DFT results

When AlGaMnO4 in Cmcm is calculated with r2SCAN+U, the mean atoms-in-molecules (AIM) charge on Mn is 1.57 e, the mean atoms-in-molecules (AIM) charge on Ga is 1.90 e, the mean atoms-in-molecules (AIM) charge on Al is 2.55 e and the mean atoms-in-molecules (AIM) charge on O is -1.50 e.
When Li3YBi2 in P-3m1 is calculated with r2SCAN, the mean atoms-in-molecules (AIM) charge on Li is 0.86 e, the mean atoms-in-molecules (AIM) charge on Y is 1.72 e and the mean atoms-in-molecules (AIM) charge on Bi is -2.15 e.
When Zn3Au8Ag2 in Cmmm is calculated with r2SCAN, the mean atoms-in-molecules (AIM) charge on Ag is 0.22 e, the mean atoms-in-molecules (AIM) charge on Au is -0.31 e and the mean atoms-in-molecules (AIM) charge on Zn is 0.67 e.
We ran r2SCAN+rVV10 on C16H12ClFO3S in P-1 and found that its mean atoms-in-molecules (AIM) charge on C is 0.08 e, its mean atoms-in-molecules (AIM) charge on H is 0.08 e, its mean atoms-in-molecules (AIM) charge on O is -1.30 e, its mean atoms-in-molecules (AIM) charge on S is 2.70 e, its mean atoms-in-molecules (AIM) charge on Cl is -0.26 e and its mean atoms-in-molecules (AIM) charge on F is -0.69 e.
We ran r2SCAN on Sn12GaCa3 in P4/mmm and found that its mean atoms-in-molecules (AIM) charge on Ca is 1.33 e, its mean atoms-in-molecules (AIM) charge on Ga is 0.08 e and its mean atoms-in-molecules (AIM) charge on Sn is -0.34 e.
When C14 Laves phase Re2Sm is calculated with r2SCAN, the mean atoms-in-molecules (AIM) charge on Sm is 1.41 e and the mean atoms-in-molecules (AIM) charge on Re is -0.71 e.
When PuKCsBr6 in Cc is calculated with r2SCAN+U, the mean atoms-in-molecules (AIM) charge on Cs is 0.87 e, the mean atoms-in-molecules (AIM) charge on K is 0.89 e, the mean atoms-in-molecules (AIM) charge on Pu is 2.10 e and the mean atoms-in-molecules (AIM) charge on Br is -0.64 e.
When TiV5Ir2 in P-4m2 is calculated with r2SCAN, the mean atoms-in-molecules (AIM) charge on Ti is 1.21 e, the mean atoms-in-molecules (AIM) charge on V is 0.75 e and the mean atoms-in-molecules (AIM) charge on Ir is -2.48 e.
When Ir4Sc7Y3 in C2/m is calculated with r2SCAN, the mean atoms-in-molecules (AIM) charge on Y is 1.52 e, the mean atoms-in-molecules (AIM) charge on Sc is 1.16 e and the mean atoms-in-molecules (AIM) charge on Ir is -3.17 e.
We ran r2SCAN on In9Zr2 in P-3m1 and found that its mean atoms-in-molecules (AIM) charge on Zr is 1.16 e and its mean atoms-in-molecules (AIM) charge on In is -0.26 e.
We ran r2SCAN+rVV10 on CuTe in P4/nmm and found that its mean atoms-in-molecules (AIM) charge on Cu is 0.17 e and its mean atoms-in-molecules (AIM) charge on Te is -0.17 e.
We ran r2SCAN+rVV10 on K2TeI4Cl2 in C2/m and found that its mean atoms-in-molecules (AIM) charge on K is 0.87 e, its mean atoms-in-molecules (AIM) charge on Te is 1.22 e, its mean atoms-in-molecules (AIM) charge on I is -0.43 e and its mean atoms-in-molecules (AIM) charge on Cl is -0.62 e.
When MnAg5Br12 in C2/m is calculated with r2SCAN+rVV10, the mean atoms-in-molecules (AIM) charge on Ag is 0.64 e, the mean atoms-in-molecules (AIM) charge on Mn is 1.40 e and the mean atoms-in-molecules (AIM) charge on Br is -0.38 e.
When LaHfPt2Al in I-4m2 is calculated with r2SCAN, the mean atoms-in-molecules (AIM) charge on La is 1.61 e, the mean atoms-in-molecules (AIM) charge on Hf is 1.58 e, the mean atoms-in-molecules (AIM) charge on Pt is -2.37 e and the mean atoms-in-molecules (AIM) charge on Al is 1.54 e.
We ran r2SCAN on TlSbF4 in P21/c and found that its mean atoms-in-molecules (AIM) charge on Tl is 0.90 e, its mean atoms-in-molecules (AIM) charge on Sb is 2.23 e and its mean atoms-in-molecules (AIM) charge on F is -0.78 e.
When SnRh2Y in Fm-3m is calculated with r2SCAN, the mean atoms-in-molecules (AIM) charge on Y is 1.65 e, the mean atoms-in-molecules (AIM) charge on Rh is -0.94 e and the mean atoms-in-molecules (AIM) charge on Sn is 0.24 e.
When Al2Cu in I41/amd is calculated with r2SCAN, the mean atoms-in-molecules (AIM) charge on Cu is -1.42 e and the mean atoms-in-molecules (AIM) charge on Al is 0.71 e.
When AgBa3N in P63/mmc is calculated with r2SCAN+rVV10, the mean atoms-in-molecules (AIM) charge on Ba is 1.11 e, the mean atoms-in-molecules (AIM) charge on Ag is -1.55 e and the mean atoms-in-molecules (AIM) charge on N is -1.77 e.
When RuP3O9 in C2/c is calculated with r2SCAN, the mean atoms-in-molecules (AIM) charge on Ru is 1.76 e, the mean atoms-in-molecules (AIM) charge on P is 3.91 e and the mean atoms-in-molecules (AIM) charge on O is -1.50 e.
We ran r2SCAN on Zr10CoSb5 in I422 and found that its mean atoms-in-molecules (AIM) charge on Zr is 1.00 e, its mean atoms-in-molecules (AIM) charge on Co is -1.43 e and its mean atoms-in-molecules (AIM) charge on Sb is -1.71 e.
When Co2GaGe2 in P-3m1 is calculated with r2SCAN, the mean atoms-in-molecules (AIM) charge on Co is -0.30 e, the mean atoms-in-molecules (AIM) charge on Ga is 0.40 e and the mean atoms-in-molecules (AIM) charge on Ge is 0.10 e.
When InSc2C in R-3m is calculated with r2SCAN, the mean atoms-in-molecules (AIM) charge on Sc is 1.64 e, the mean atoms-in-molecules (AIM) charge on In is -1.04 e and the mean atoms-in-molecules (AIM) charge on C is -2.24 e.
We ran r2SCAN on Ru3Nb2Ca in P4/mmm and found that its mean atoms-in-molecules (AIM) charge on Ca is 1.24 e, its mean atoms-in-molecules (AIM) charge on Nb is 1.26 e and its mean atoms-in-molecules (AIM) charge on Ru is -1.25 e.
We ran r2SCAN+U on Ag2CuF4 in I4/mmm and found that its mean atoms-in-molecules (AIM) charge on Ag is 0.80 e, its mean atoms-in-molecules (AIM) charge on Cu is 1.43 e and its mean atoms-in-molecules (AIM) charge on F is -0.76 e.
When AuAgCa2 in P21/m is calculated with r2SCAN, the mean atoms-in-molecules (AIM) charge on Ca is 1.38 e, the mean atoms-in-molecules (AIM) charge on Ag is -1.14 e and the mean atoms-in-molecules (AIM) charge on Au is -1.61 e.
When La5InS4 in I4/m is calculated with r2SCAN+rVV10, the mean atoms-in-molecules (AIM) charge on La is 1.55 e, the mean atoms-in-molecules (AIM) charge on In is -1.64 e and the mean atoms-in-molecules (AIM) charge on S is -1.53 e.
When ordered Rb0.25Na0.75Li3SiO4 in I4/m is calculated with r2SCAN, the mean atoms-in-molecules (AIM) charge on Rb is 0.84 e, the mean atoms-in-molecules (AIM) charge on Na is 0.88 e, the mean atoms-in-molecules (AIM) charge on Li is 0.89 e, the mean atoms-in-molecules (AIM) charge on Si is 3.29 e and the mean atoms-in-molecules (AIM) charge on O is -1.71 e.
We ran r2SCAN on Ni12TiGe3 in P4/mmm and found that its mean atoms-in-molecules (AIM) charge on Ti is 1.46 e, its mean atoms-in-molecules (AIM) charge on Ni is -0.17 e and its mean atoms-in-molecules (AIM) charge on Ge is 0.21 e.
When Cu4Ti3Si4 in Immm is calculated with r2SCAN, the mean atoms-in-molecules (AIM) charge on Ti is 1.38 e, the mean atoms-in-molecules (AIM) charge on Cu is -0.45 e and the mean atoms-in-molecules (AIM) charge on Si is -0.59 e.
We ran r2SCAN on CuEuNdS3 in Pnma and found that its mean atoms-in-molecules (AIM) charge on Nd is 1.92 e, its mean atoms-in-molecules (AIM) charge on Eu is 1.51 e, its mean atoms-in-molecules (AIM) charge on Cu is 0.40 e and its mean atoms-in-molecules (AIM) charge on S is -1.28 e.
We ran r2SCAN on Ac3Mg2TaO9 in P-3m1 and found that its mean atoms-in-molecules (AIM) charge on Mg is 1.75 e, its mean atoms-in-molecules (AIM) charge on Ac is 2.27 e, its mean atoms-in-molecules (AIM) charge on Ta is 2.97 e and its mean atoms-in-molecules (AIM) charge on O is -1.48 e.
When ZnAgCaF6 in P42nm is calculated with r2SCAN, the mean atoms-in-molecules (AIM) charge on Ag is 1.28 e, the mean atoms-in-molecules (AIM) charge on Ca is 1.69 e, the mean atoms-in-molecules (AIM) charge on Zn is 1.54 e and the mean atoms-in-molecules (AIM) charge on F is -0.75 e.